Computed values

Ti2TaNbAl10Hg2 [Pmm2], close pair
functional: DFT-r2SCAN
d_min(Hg–Hg): 3.328 Å

Ti4In9Hg [Pm], middle pair
functional: DFT-r2SCAN
d_min(Hg–Hg): 4.235 Å